Calculated properties

## tetragonal Ca2Sb in I4/mmm
r2SCAN+rVV10 results
D_calc: 3.58 g cm⁻³
formation energy with respect to competing phases: -3 meV/atom
E_coh per atom: 3.47 eV/atom
measured: Ca2Sb (I4mm): density = 3.65 g/cm³ (single crystal)

## rhombohedral RbTaN2 in R-3m
DFT (r2SCAN) results
D_calc: 8.39 g cm⁻³
formation energy with respect to competing phases: 193 meV/atom
E_coh per atom: 5.46 eV/atom

## rhombohedral MnGeF6 in R-3
r2SCAN+U results
D_calc: 3.94 g cm⁻³
formation energy with respect to competing phases: -121 meV/atom

## monoclinic thorium dicarbide
DFT (r2SCAN) results
D_calc: 9.05 g cm⁻³
formation energy with respect to competing phases: -77 meV/atom
E_coh per atom: 7.45 eV/atom
N(EF): 0.34 per eV per atom
measured: density = 8.96 g/cm³ (monoclinic), cohesive energy = 7.35 eV per atom (monoclinic, atomization energy from thermochemical data at 298 K)

## tetragonal PbMnCl4 in I4_1/a
r2SCAN+U results
D_calc: 4.22 g cm⁻³
formation energy with respect to competing phases: 27 meV/atom

## cubic ScMg3 in Fm-3m
DFT (r2SCAN) results
D_calc: 2.18 g cm⁻³
E_coh per atom: 2.32 eV/atom
N(EF): 0.523 per eV per atom

## tetragonal MnFe2OsPt2 in P4/mmm
DFT-PBE results
D_calc: 14.99 g cm⁻³
formation energy with respect to competing phases: 61 meV/atom
E_coh per atom: 5.71 eV/atom
N(EF): 0.68 per eV per atom

## tetragonal YPd2O4 in I4_1/a
DFT-PBE results
D_calc: 7.16 g cm⁻³
formation energy with respect to competing phases: -54 meV/atom
E_coh per atom: 5.05 eV/atom
N(EF): 0.50 per eV per atom

## hexagonal Sr3Zr3Se2S4 in P-62m
HSEsol results
D_calc: 5.33 g cm⁻³
formation energy with respect to competing phases: 257 meV/atom

## rhombohedral KTcF6 in R-3m
DFT (r2SCAN) results
D_calc: 3.46 g cm⁻³

## Li5Fe2H13 in R-3
DFT-PBE results
D_calc: 1.94 g cm⁻³
formation energy with respect to competing phases: 98 meV/atom
E_coh per atom: 2.53 eV/atom

## tetragonal Nd2MgGe2 in P4/mbm
DFT-PBE results
D_calc: 6.17 g cm⁻³
formation energy with respect to competing phases: -28 meV/atom
N(EF): 0.40 per eV per atom

## tetragonal Li3NiGa2 in I4_1/amd
DFT (r2SCAN) results
D_calc: 4.61 g cm⁻³
formation energy with respect to competing phases: 16 meV/atom
E_coh per atom: 2.83 eV/atom
N(EF): 0.35 per eV per atom

## BeCr3O6 in P21
r2SCAN+U results
D_calc: 4.71 g cm⁻³
formation energy with respect to competing phases: 7 meV/atom
N(EF): 0.32 per eV per atom

## triclinic Fe3TiO6 in P1
r2SCAN+U results
D_calc: 4.98 g cm⁻³
formation energy with respect to competing phases: 11 meV/atom

## cubic Mn3Fe3Si2 in I2_13
DFT-PBE results
D_calc: 7.02 g cm⁻³
formation energy with respect to competing phases: 96 meV/atom
E_coh per atom: 4.69 eV/atom
N(EF): 0.59 per eV per atom

## rhombohedral Co(OH)3 in R3c
r2SCAN+U+rVV10 results
D_calc: 4.06 g cm⁻³
formation energy with respect to competing phases: 33 meV/atom
measured: Co(OH)3 (phase not stated): density = 4.46 g/cm³

## NaRh2O3(OH) in P21/m
DFT (r2SCAN) results
D_calc: 6.10 g cm⁻³
E_coh per atom: 4.37 eV/atom

## rhombohedral Mn2FeTaO6 in R3
r2SCAN+U results
D_calc: 6.49 g cm⁻³

## hexagonal MnRhSi in P-62m
DFT (r2SCAN) results
D_calc: 7.45 g cm⁻³
E_coh per atom: 5.17 eV/atom
N(EF): 0.251 per eV per atom

## monoclinic Ca2CrVO6 in P2_1/c
r2SCAN+U results
D_calc: 4.36 g cm⁻³
formation energy with respect to competing phases: 40 meV/atom

## monoclinic V2Si2O7 in C2/m
DFT (r2SCAN) results
D_calc: 3.83 g cm⁻³
E_coh per atom: 6.28 eV/atom

## monoclinic Pt2BeAl in P2_1
DFT (r2SCAN) results
D_calc: 13.34 g cm⁻³
formation energy with respect to competing phases: 93 meV/atom
E_coh per atom: 5.53 eV/atom
N(EF): 0.32 per eV per atom

## hexagonal CoRh in P6_3/mmc
DFT-PBEsol results
D_calc: 10.99 g cm⁻³
N(EF): 1.24 per eV per atom